Relaxed structures from a DFT study of randomly placed Ga atoms on Si sites in NiSi (Pnma); 3.1 per 100 lattice sites, or 6% of the Si sites

They can include metastable forms, forms that only their symmetry keeps from distorting, and reference structures, such as a clean host or a free molecule. Many lattices were held, and may come from another functional. Learned potentials proposed many of the starting structures, and made any amorphous part.

A periodic cell (6 Ga, 96 Ni and 90 Si atoms), relaxed in PBEsol with the lattice free:
192
Lattice="-0.0034 6.5612 -11.1947 -10.3448 -6.5549 -5.5968 -10.341 6.5546 5.5904" pbc="T T T"
Ni -10.413 -0.826 -15.057
Si -11.992 0.828 -14.466
Si -13.86 2.467 -13.544
Si -8.702 2.466 -13.546
Ni -10.307 4.11 -12.954
Ni -5.114 4.084 -12.957
Ni -10.311 0.824 -12.946
Ni -15.481 4.096 -12.938
Ni -12.87 0.824 -12.257
Ni -7.71 4.092 -12.268
Ni -7.757 0.82 -12.217
Ni -12.901 4.104 -12.249
Si -11.278 -0.817 -11.653
Si -6.107 2.439 -11.678
Si -11.291 2.471 -11.668
Si -16.471 5.739 -11.631
Si -11.287 5.727 -11.643
Si -6.085 5.703 -11.634
Si -14.559 0.814 -10.751
Si -9.428 4.061 -10.762
Si -4.218 4.072 -10.768
Si -9.427 -2.453 -10.721
Si -9.418 0.847 -10.72
Si -14.591 4.092 -10.739
Ni -7.773 2.485 -10.167
Ni -7.836 5.631 -10.182
Ni -18.254 5.724 -10.234
Ni -12.975 -0.823 -10.146
Ni -7.817 -0.808 -10.142
Ni -12.979 2.466 -10.148
Ni -12.965 5.743 -10.148
Ni -2.619 5.731 -10.15
Ni -10.404 -0.806 -9.45
Ni -15.522 2.412 -9.468
Ni -10.444 2.462 -9.478
Ni -5.212 2.467 -9.45
Ni -10.395 5.718 -9.457
Ni -5.163 5.667 -9.467
Ni -15.478 5.754 -9.488
Ni -10.392 -4.09 -9.436
Si -12.007 -2.456 -8.852
Si -12.013 0.825 -8.853
Si -6.826 0.832 -8.855
Ga -17.14 4.117 -8.902
Si -12.004 4.102 -8.852
Ga -17.175 7.34 -8.896
Si -11.973 7.362 -8.851
Ga -6.794 7.367 -8.928
Si -6.814 4.107 -8.829
Si -1.656 4.092 -8.849
Si -8.697 -0.797 -7.958
Si -19.058 5.73 -7.955
Si -8.688 5.713 -7.969
Si -13.855 8.996 -7.973
Si -8.695 9.001 -7.958
Si -13.866 -0.812 -7.942
Si -13.866 2.473 -7.937
Ga -8.72 2.466 -7.879
Si -3.52 2.46 -7.941
Si -13.846 5.74 -7.943
Si -3.503 5.736 -7.943
Ni -10.294 7.359 -7.352
Ni -10.307 10.648 -7.364
Ni -10.309 -2.44 -7.35
Ni -15.468 0.839 -7.343
Ni -10.344 0.766 -7.333
Ni -5.123 0.818 -7.348
Ni -15.431 4.117 -7.306
Ni -5.111 4.11 -7.335
Ni -10.341 4.156 -7.328
Ni -15.431 7.35 -7.312
Ni -5.076 7.383 -7.327
Ni -12.891 -2.45 -6.652
Ni -7.719 -2.422 -6.664
Ni -12.897 0.827 -6.652
Ni -12.876 10.643 -6.679
Ni -7.719 10.63 -6.66
Ni -7.667 0.737 -6.621
Ni -18.093 4.103 -6.616
Ni -12.887 4.101 -6.644
Ni -2.542 4.093 -6.643
Ni -7.664 4.188 -6.608
Ni -12.874 7.381 -6.65
Ni -7.743 7.351 -6.645
Si -11.282 -4.086 -6.056
Si -16.464 2.485 -6.064
Si -11.273 2.46 -6.084
Si -6.117 2.462 -6.08
Si -16.472 5.741 -6.061
Si -11.273 9.011 -6.068
Si -6.122 8.99 -6.057
Si -11.28 12.294 -6.077
Si -11.294 -0.82 -6.034
Si -6.078 -0.836 -6.033
Si -11.289 5.748 -6.035
Si -6.083 5.78 -6.049
Si -14.578 -2.439 -5.155
Si -9.429 -2.429 -5.155
Si -9.389 0.826 -5.153
Si -9.424 10.623 -5.159
Si -9.419 -5.716 -5.134
Si -14.59 0.83 -5.142
Si -4.25 0.815 -5.144
Si -14.58 4.104 -5.128
Si -9.392 4.098 -5.148
Si -4.244 4.095 -5.135
Si -14.581 7.374 -5.144
Si -9.432 7.356 -5.149
Ni -7.853 -4.029 -4.582
Ni -12.974 2.453 -4.558
Ni -7.776 2.465 -4.58
Ni -12.966 9.005 -4.554
Ni -7.844 8.953 -4.579
Ni -12.971 -4.09 -4.549
Ni -12.985 -0.806 -4.542
Ni -7.799 -0.839 -4.535
Ni -18.153 2.45 -4.545
Ni -2.639 2.453 -4.539
Ni -12.983 5.743 -4.542
Ni -7.793 5.765 -4.537
Ni -10.4 -4.075 -3.854
Ni -15.565 2.458 -3.856
Ni -10.42 2.457 -3.901
Ni -5.224 2.453 -3.852
Ni -15.565 5.748 -3.854
Ni -10.398 9.004 -3.853
Ni -15.563 -0.815 -3.845
Ni -10.39 -0.803 -3.848
Ni -5.251 -0.75 -3.809
Ni -10.394 5.733 -3.849
Ni -5.212 5.752 -3.85
Si -6.803 -2.48 -3.262
Si -12.006 -2.444 -3.256
Si -11.998 0.83 -3.253
Si -17.18 4.105 -3.275
Si -11.992 4.093 -3.276
Si -6.822 4.114 -3.26
Si -17.174 0.828 -3.243
Si -6.843 0.83 -3.237
Si -1.649 0.845 -3.22
Si -12 7.371 -3.249
Si -6.823 7.401 -3.246
Si -8.685 5.745 -2.362
Si -13.869 -0.815 -2.337
Si -8.679 -0.821 -2.35
Si -3.524 -0.812 -2.342
Si -19.033 2.476 -2.342
Si -13.872 2.469 -2.344
Ga -8.718 2.462 -2.283
Si -3.531 2.457 -2.336
Si -13.871 5.721 -2.338
Si -8.69 9.011 -2.348
Ni -15.495 4.09 -1.787
Ni -5.126 4.105 -1.752
Ni -15.477 0.821 -1.748
Ni -10.327 0.754 -1.734
Ni -5.132 0.829 -1.719
Ni -10.326 4.164 -1.741
Ni -10.299 7.378 -1.748
Ni -10.303 10.643 -1.748
Ni -18.062 0.84 -1.056
Ni -12.888 0.827 -1.062
Ni -12.837 4.095 -1.1
Ni -12.891 7.381 -1.054
Ni -7.665 0.741 -1.009
Ni -2.554 0.826 -1.035
Ni -7.676 4.2 -1.032
Ni -7.713 7.369 -1.046
Si -11.248 2.453 -0.494
Si -6.132 2.476 -0.455
Si -11.279 9.011 -0.452
Si -16.458 2.468 -0.445
Si -11.288 5.758 -0.445
Si -6.083 5.763 -0.443
Si -14.576 0.843 0.444
Si -9.418 4.132 0.431
Si -9.38 0.797 0.454
Si -4.248 0.82 0.485
Ga -14.529 4.1 0.497
Si -9.413 7.377 0.457
Ni -12.906 2.398 1.046
Ni -7.847 2.532 1.003
Ni -7.798 5.749 1.069
Ni -12.937 5.807 1.074
Ni -10.376 2.458 1.723
Ni -5.181 2.52 1.727
Ni -15.561 2.424 1.76
Ni -10.382 5.75 1.757
Si -11.996 4.096 2.304
Si -6.83 4.087 2.346
Si -8.686 5.733 3.268
Ni -10.292 7.385 3.853

A periodic cell (6 Ga, 96 Ni and 90 Si atoms), relaxed in PBEsol with the lattice free:
192
Lattice="-0.0015 -0.0023 -11.1229 -10.2604 -9.9869 -0.0034 -10.2592 9.9859 0.0005" pbc="T T T"
Si -9.347 -5.831 -10.655
Si -14.459 -2.49 -10.653
Si -9.34 -2.494 -10.66
Si -9.331 0.831 -10.655
Si -14.471 4.152 -10.652
Si -9.343 4.16 -10.653
Si -9.336 7.479 -10.666
Si -14.454 -5.807 -10.646
Si -4.213 -2.498 -10.649
Si -19.615 0.837 -10.647
Si -14.451 0.811 -10.642
Si -4.22 0.828 -10.65
Ni -7.745 -7.469 -10.052
Ni -7.745 -4.169 -10.085
Ni -12.847 -4.15 -10.118
Ni -18.059 -0.833 -10.05
Ni -12.845 -0.834 -10.107
Ni -7.741 -0.836 -10.079
Ni -2.612 -0.835 -10.081
Ni -12.865 2.493 -10.077
Ni -7.74 2.504 -10.08
Ni -2.626 2.488 -10.081
Ni -12.881 5.817 -10.072
Ni -7.751 5.803 -10.07
Ni -10.317 -7.491 -9.386
Ni -15.475 -4.158 -9.42
Ni -10.309 -4.155 -9.406
Ni -5.176 -4.162 -9.394
Ni -15.464 -0.839 -9.402
Ni -10.301 -0.828 -9.392
Ni -5.182 -0.835 -9.389
Ni -15.432 2.491 -9.381
Ni -10.302 2.487 -9.391
Ni -5.18 2.5 -9.396
Ni -10.314 5.825 -9.384
Ni -10.318 9.141 -9.39
Si -11.913 -5.824 -8.827
Si -6.766 -5.82 -8.813
Si -17.048 -2.49 -8.837
Si -11.895 -2.493 -8.804
Si -6.779 -2.507 -8.817
Si -17.035 0.821 -8.826
Si -11.902 0.828 -8.801
Si -6.777 0.833 -8.818
Si -1.644 0.827 -8.816
Si -11.899 4.153 -8.816
Si -6.774 4.159 -8.809
Si -11.912 7.487 -8.815
Si -8.622 -7.475 -7.865
Si -8.637 -4.175 -7.878
Si -18.887 -0.837 -7.864
Si -8.615 -0.835 -7.876
Si -3.492 -0.828 -7.879
Si -13.741 2.478 -7.877
Si -8.614 2.497 -7.876
Si -3.489 2.503 -7.883
Si -13.749 5.821 -7.873
Si -8.62 5.817 -7.882
Ga -13.768 -4.153 -7.821
Ga -13.774 -0.841 -7.81
Ni -10.214 -9.166 -7.307
Ni -10.237 -5.839 -7.334
Ni -15.427 -2.506 -7.278
Ni -10.196 -2.489 -7.298
Ni -5.088 -2.496 -7.302
Ni -10.2 0.84 -7.294
Ni -5.092 0.834 -7.299
Ni -15.384 0.891 -7.274
Ni -5.117 4.099 -7.283
Ni -15.329 4.155 -7.306
Ni -10.213 4.16 -7.3
Ni -10.225 7.486 -7.301
Ni -12.735 -5.905 -6.582
Ni -7.615 -5.806 -6.648
Ni -7.65 -2.508 -6.616
Ni -17.914 0.838 -6.615
Ni -7.652 0.827 -6.609
Ni -2.529 0.836 -6.616
Ni -12.742 0.9 -6.565
Ni -12.769 4.151 -6.618
Ni -7.657 4.156 -6.606
Ni -12.786 7.49 -6.615
Ni -7.673 7.465 -6.628
Ni -12.675 -2.497 -6.534
Si -11.164 -7.525 -6.022
Si -11.178 -4.18 -6.04
Si -6.047 -4.165 -6.039
Si -16.315 -0.828 -6.045
Si -11.176 -0.808 -6.03
Si -6.058 -0.836 -6.037
Si -0.936 -0.829 -6.038
Si -16.321 2.521 -6.007
Si -11.156 2.51 -6.019
Si -6.067 2.48 -6.015
Si -11.188 5.824 -6.04
Si -6.049 5.804 -6.043
Si -14.454 -5.842 -5.112
Si -14.438 -2.516 -5.142
Si -9.336 -2.508 -5.1
Si -4.217 -2.501 -5.099
Si -19.567 0.807 -5.081
Si -14.475 0.845 -5.08
Si -9.332 0.826 -5.083
Si -4.215 0.83 -5.094
Si -14.448 4.177 -5.114
Si -9.332 4.171 -5.091
Si -9.352 7.491 -5.101
Ga -9.335 -5.805 -5.046
Ni -18.006 -0.912 -4.582
Ni -7.751 -7.481 -4.543
Ni -12.864 -4.18 -4.517
Ni -7.699 -4.112 -4.496
Ni -12.863 -0.805 -4.513
Ni -7.736 -0.841 -4.512
Ni -2.63 -0.841 -4.52
Ni -12.847 2.511 -4.509
Ni -7.744 2.494 -4.506
Ni -2.616 2.466 -4.505
Ni -12.872 5.834 -4.52
Ni -7.737 5.835 -4.53
Ni -15.42 -4.173 -3.853
Ni -15.391 -0.897 -3.853
Ni -10.346 9.152 -3.859
Ni -10.359 -7.577 -3.809
Ni -5.168 -4.17 -3.83
Ni -10.348 -4.082 -3.789
Ni -10.296 -0.843 -3.827
Ni -5.177 -0.836 -3.828
Ni -10.293 2.506 -3.824
Ni -5.178 2.496 -3.824
Ni -15.388 2.564 -3.846
Ni -10.321 5.828 -3.839
Si -11.882 -5.842 -3.273
Si -6.783 -5.84 -3.269
Si -11.928 -2.472 -3.25
Ga -16.988 0.812 -3.27
Si -11.888 0.836 -3.251
Si -6.767 4.173 -3.26
Si -17.018 -2.503 -3.236
Si -6.761 -2.49 -3.232
Si -6.772 0.829 -3.249
Si -1.669 0.798 -3.229
Si -11.9 4.172 -3.247
Si -11.911 7.495 -3.249
Si -8.643 -7.495 -2.361
Si -13.722 -4.185 -2.331
Si -8.623 -4.165 -2.32
Si -13.765 -0.819 -2.295
Si -8.611 -0.833 -2.305
Si -3.502 -0.837 -2.301
Si -13.711 2.524 -2.326
Si -8.609 2.508 -2.305
Si -3.487 2.495 -2.313
Si -13.75 5.817 -2.311
Si -8.631 5.82 -2.349
Ga -18.888 -0.826 -2.238
Ni -15.294 -2.571 -1.77
Ni -10.264 -9.12 -1.706
Ni -10.217 -5.834 -1.746
Ni -10.213 -2.482 -1.734
Ni -5.083 -2.507 -1.726
Ni -10.203 0.84 -1.737
Ni -5.09 0.838 -1.73
Ni -15.244 0.924 -1.726
Ni -15.349 4.148 -1.734
Ni -10.213 4.166 -1.734
Ni -5.08 4.164 -1.738
Ni -10.257 7.436 -1.722
Ni -7.66 -5.852 -1.056
Ni -12.776 -5.837 -1.055
Ni -12.774 -2.496 -1.061
Ni -7.651 4.184 -1.054
Ni -7.646 -2.504 -1.043
Ni -12.755 0.848 -1.05
Ni -7.645 0.839 -1.046
Ni -2.536 0.829 -1.038
Ni -17.94 0.984 -0.987
Ni -12.774 4.168 -1.038
Ni -7.647 7.348 -1.032
Ni -12.794 7.48 -1.044
Ga -16.376 -0.815 -0.567
Si -11.193 -7.48 -0.456
Si -11.178 -4.159 -0.493
Si -6.06 -4.181 -0.476
Si -11.176 -0.825 -0.479
Si -6.054 -0.833 -0.47
Si -0.925 -0.843 -0.486
Si -11.176 2.5 -0.467
Si -6.052 2.513 -0.472
Si -6.028 5.818 -0.457
Si -16.295 2.493 -0.443
Si -11.19 5.814 -0.449

A periodic cell (6 Ga, 96 Ni and 90 Si atoms), relaxed in PBEsol with the lattice free:
192
Lattice="5.1726 -0.0006 -11.172 10.3471 6.5731 5.5871 5.1746 -13.1485 0.0005" pbc="T T T"
Si 6.098 -2.458 -10.713
Ni 7.712 -7.389 -10.119
Ni 7.698 -4.099 -10.119
Ni 7.725 -0.822 -10.129
Ni 10.266 -10.76 -9.401
Ni 10.258 -7.314 -9.393
Ni 10.3 -4.11 -9.421
Ni 5.128 -0.812 -9.423
Si 8.719 -9.045 -8.866
Si 13.846 -9.037 -8.871
Si 8.665 -5.731 -8.82
Si 8.69 -2.463 -8.836
Si 8.7 0.799 -8.823
Si 11.988 -10.698 -7.931
Si 6.833 -7.421 -7.913
Si 12 -7.378 -7.945
Si 6.81 -4.109 -7.925
Si 12.007 -4.102 -7.921
Si 6.833 -0.827 -7.925
Si 12.006 -0.819 -7.937
Ni 10.405 -9.028 -7.346
Ni 15.516 -8.988 -7.334
Ni 15.578 -5.756 -7.331
Ni 10.387 -5.731 -7.323
Ni 5.215 -2.464 -7.331
Ni 10.392 -2.469 -7.335
Ni 5.221 0.8 -7.318
Ni 10.361 0.755 -7.314
Ni 7.855 -9.059 -6.679
Ni 12.964 -9.042 -6.662
Ni 7.797 -5.745 -6.64
Ni 12.978 -5.741 -6.638
Ni 7.795 -2.48 -6.639
Ni 12.98 -2.454 -6.637
Ni 13.021 0.735 -6.596
Ni 7.8 0.817 -6.637
Ni 13.025 4.181 -6.606
Si 9.409 -7.392 -6.065
Si 14.572 -7.384 -6.051
Si 4.207 -0.828 -6.06
Si 9.425 2.466 -6.078
Si 14.572 2.463 -6.06
Si 9.455 -10.669 -6.037
Si 9.417 -4.106 -6.035
Si 14.594 -4.113 -6.044
Si 9.409 -0.848 -6.033
Si 14.613 -0.848 -6.021
Si 14.614 5.766 -6.03
Si 11.286 4.132 -5.153
Ga 6.14 -9.031 -5.07
Si 11.295 -9.027 -5.129
Si 6.103 -5.757 -5.142
Si 11.282 -5.757 -5.132
Si 16.458 -5.775 -5.123
Si 6.105 -2.457 -5.124
Si 11.277 -2.468 -5.134
Si 16.465 -2.473 -5.125
Si 6.111 0.799 -5.124
Si 11.284 0.81 -5.142
Si 16.441 0.824 -5.121
Ni 12.896 -7.392 -4.57
Ni 18.086 -7.39 -4.553
Ni 7.734 -0.832 -4.561
Ni 7.727 2.458 -4.565
Ni 12.887 2.467 -4.554
Ni 7.763 -10.721 -4.517
Ni 7.75 -7.331 -4.529
Ni 7.715 -4.112 -4.54
Ni 12.89 -4.105 -4.548
Ni 18.063 -4.123 -4.546
Ni 2.53 -0.819 -4.546
Ni 12.891 -0.841 -4.524
Ni 10.315 -10.683 -3.855
Ni 10.273 -7.392 -3.886
Ni 15.427 -7.401 -3.878
Ni 15.477 -4.117 -3.855
Ni 5.082 -0.829 -3.878
Ni 10.309 2.47 -3.869
Ni 5.086 -7.305 -3.811
Ni 5.13 -4.117 -3.844
Ni 10.304 -4.106 -3.843
Ni 10.303 -0.83 -3.838
Ni 15.484 -0.83 -3.839
Ni 15.466 2.469 -3.848
Si 13.864 -9.05 -3.26
Si 8.69 -9.029 -3.282
Si 3.511 -2.466 -3.254
Si 13.859 -2.475 -3.251
Si 8.699 0.824 -3.258
Si 13.863 0.819 -3.26
Si 19.021 -5.763 -3.224
Si 8.7 -5.736 -3.232
Si 13.859 -5.749 -3.249
Si 8.692 -2.472 -3.238
Si 3.522 0.811 -3.243
Si 13.862 4.108 -3.249
Si 6.84 2.458 -2.366
Si 12 2.47 -2.361
Si 6.825 -10.672 -2.348
Si 6.806 -7.386 -2.343
Ga 11.975 -7.407 -2.276
Ga 17.139 -7.393 -2.275
Si 6.837 -4.1 -2.343
Si 12.008 -4.118 -2.348
Si 17.168 -4.1 -2.345
Si 1.647 -0.817 -2.346
Ga 6.794 -0.821 -2.281
Si 12.006 -0.826 -2.335
Ni 5.197 -9.037 -1.777
Ni 15.541 -2.464 -1.771
Ni 10.403 0.817 -1.751
Ni 15.561 0.807 -1.754
Ni 10.357 -9.113 -1.741
Ni 5.212 -5.718 -1.731
Ni 10.368 -5.697 -1.725
Ni 15.527 -5.685 -1.731
Ni 5.175 -2.532 -1.729
Ni 10.399 -2.474 -1.737
Ni 5.185 0.889 -1.729
Ni 10.363 4.048 -1.736
Ni 7.829 -9.022 -1.098
Ni 2.622 0.815 -1.054
Ni 12.975 0.835 -1.057
Ni 13.017 -9.135 -1.026
Ni 7.804 -5.746 -1.048
Ni 13.012 -5.676 -1.014
Ni 18.189 -5.666 -1.016
Ni 2.619 -2.453 -1.049
Ni 7.844 -2.534 -1.009
Ni 12.972 -2.473 -1.046
Ni 7.846 0.896 -1.025
Ni 13.012 4.023 -1.018
Si 4.244 -7.385 -0.455
Si 9.435 -7.404 -0.487
Si 14.578 -7.399 -0.503
Si 4.257 -0.818 -0.48
Si 9.4 -0.821 -0.471
Si 14.578 -0.82 -0.454
Si 9.378 -10.68 -0.436
Si 4.219 -4.116 -0.426
Si 9.428 -4.111 -0.418
Si 14.593 -4.076 -0.417
Si 9.455 2.444 -0.42
Si 14.608 2.445 -0.443
Si 6.102 -12.325 0.446
Si 11.296 -9.073 0.445
Si 16.456 -5.73 0.435
Si 6.112 -2.477 0.444
Si 6.118 0.847 0.45
Si 11.282 4.109 0.444
Ga 6.133 -9.029 0.51
Si 6.101 -5.754 0.451
Si 11.294 -5.755 0.45
Si 11.279 -2.461 0.461
Si 11.281 0.816 0.457
Ni 12.898 -7.415 1.025
Ni 7.718 -0.821 1.038
Ni 7.727 -10.747 1.07
Ni 7.765 -7.327 1.052
Ni 7.719 -4.127 1.067
Ni 12.882 -4.098 1.071
Ni 12.884 -0.811 1.053
Ni 7.75 2.459 1.052
Ni 12.887 2.456 1.063
Ni 10.316 -7.407 1.722
Ni 15.483 -7.383 1.723
Ni 5.139 -0.826 1.727
Ni 10.305 -0.824 1.744
Ni 5.089 2.465 1.719
Ni 15.435 -4.183 1.784
Ni 10.319 -4.109 1.758
Ni 10.311 2.462 1.758
Si 13.846 -5.779 2.339
Si 8.697 -2.467 2.335
Si 13.879 -2.455 2.323
Si 8.705 4.115 2.341
Si 8.714 -5.742 2.356
Si 8.698 0.811 2.35
Si 13.84 0.839 2.366
Si 12.002 -7.419 3.232
Si 12.02 -4.11 3.261
Si 12.001 -0.828 3.253
Ga 6.804 2.462 3.312
Si 12.002 2.466 3.261
Ni 15.566 -5.76 3.841
Ni 10.4 -2.475 3.843
Ni 10.402 4.113 3.844
Ni 10.397 0.812 3.851
Ni 12.975 -5.773 4.53
Ni 12.987 -2.459 4.54
Ni 12.965 0.817 4.552
Si 14.586 -4.117 5.123
